Calculated properties

* Zr2NiSi (P21/m): DFT (r2SCAN) absorptive part of the interband relative permittivity at 3 eV 11, absorptive part of the interband relative permittivity at 5 eV 9.6